| Crystal | Space group | Case | Functional | Remark | Result | expt. |
|---|---|---|---|---|---|---|
| Sm2Mo2C3 | C2/m | - | r2SCAN | 4f moments left out | net magnetic moment 0.00 μB per atom | - |
| Pd5MgTe | P4/mmm | wavelength: 500, thickness: 10 | r2SCAN, from the optical spectrum | - | plasma energy of the free electrons 3.38 eV | - |
| ScCuBaTe3 | Cmcm | - | AMSET without the carriers' screening of phonons (r2SCAN's bands fitted to HSE06's, with spin-orbit coupling) | - | mobility of electrons at 600 K by AMSET 18 cm²/(V s); peak power factor with electrons at 600 K by AMSET 5.4 μW/(cm K²); Seebeck coefficient with 10¹⁹ electrons per cm³ at 600 K by AMSET -320 μV/K; peak figure of merit with electrons at 600 K for an assumed lattice 0.26; mobility of electrons at 600 K by AMSET along the second-best axis 11 cm²/(V s); rate at which polar phonons scatter electrons in the pure crystal at 600 K 186.5 per ps | - |
| Th3PN3 | R3m | temperature: 300, mass of: Th, mass: 91.0 | Boltzmann equation in r2SCAN, with Th's mass set to 91 | - | mean lattice thermal conductivity at 300 K by the Boltzmann equation in r2SCAN, with one element's mass changed 9.33 W/(m K); lattice thermal conductivity in its best direction at 300 K by the Boltzmann equation in r2SCAN, with one element's mass changed 10.69 W/(m K); lattice thermal conductivity in its worst direction at 300 K by the Boltzmann equation in r2SCAN, with one element's mass changed 6.61 W/(m K); ratio of the best direction's lattice thermal conductivity to the worst's at 300 K by the Boltzmann equation in r2SCAN, with one element's mass changed 1.62; mean lattice thermal conductivity with one isotope of each element at 300 K by the Boltzmann equation in r2SCAN, with one element's mass changed 9.33 W/(m K); mean width of the phonons, as a share of their frequency, at 300 K by the Boltzmann equation in r2SCAN, with one element's mass changed 1.82 % | - |
| NaYSe2O6 | Pna2_1 | (110) slab | r2SCAN | - | surface energy 0.34 J/m² | - |
| Ag2NdSi2 | I4/mmm | (112) slab | r2SCAN | - | work function 4.23 eV | - |
| SnGaAgSe4 | I-4 | - | an optimally tuned hybrid (PBE-based) | - | tuned share of exact exchange at short range 29.3 %; spread of the Wannier function that it's tuned on 2.42 Å² | - |
| Ni2LaGeSb | P4/nmm | - | r2SCAN+rVV10 | - | bulk modulus 118 GPa | - |
| CuLa2RbS4 | Cmcm | - | r2SCAN | - | lattice thermal conductivity in its best direction at 300 K by the Boltzmann equation in r2SCAN 2.15 W/(m K) | - |
| Cd4RbP3 | R-3m | - | r2SCAN+rVV10 | - | formation energy -0.28 eV per atom | - |
| AlB2 | P6/mmm | - | r2SCAN | - | bulk modulus 194 GPa | bulk modulus 170 GPa |
| Pb4Se3S | P4/mmm | - | r2SCAN+rVV10 | - | formation energy -0.66 eV per atom | - |